{"compound": "rutile MgF2", "space_group": "P42/mnm", "system": "interstitial Si atom, using elemental reference phases for the atomic chemical potentials", "method": "r2SCAN with HSE06 band edges", "remark": "a lower state may be missing; an unsure finite-size correction; the guest may have taken a host atom's site; not checked against measurements", "formation energy ΔEf with the Fermi level at the center of the bandgap [eV]": 4.02, "stable charge state q at midgap EF [e]": 2}